DFT results

[HISS] GaZr₂Sb₃ in P4̄m2, Sn dopant on a Ga site (SnGa), 1 of 4 replaced: D(E) averaged from about 0.4 eV below to about 0.4 eV above E_F = 0.270 states/eV per atom
[DFT (PBEsol)] AlZnTi₃ in C2/c, In dopant on an Al site (InAl), 1 of 6 replaced: D(E) averaged from about 0.4 eV below to about 0.4 eV above E_F = 0.940 states/eV per atom